compound & case & functional & remark & EB(Ga 2p) − ⟨EB(Ga 2p, defect-free film)⟩ [eV] \\
\hline
amorphous InGaZnO4 of low density (5.53 g/cm³) & Ga atom (neighbours O at 1.84, 1.88 and 1.88 Å; H at 1.58 Å; nearest metal Zn at 2.91 Å; 1.58 Å from the defect) at an O vacancy holding two H (charge 0; as two H on metals; the missing O was bonded to 1 In and 2 Ga; nearest metals Ga at 1.6 Å, In at 2.2 Å, Ga at 2.5 Å, Zn at 2.9 Å and Ga at 3.6 Å) & HSE06 ΔSCF on r2SCAN geometries & not checked against measurements; a learned potential made the glass & -0.04 \\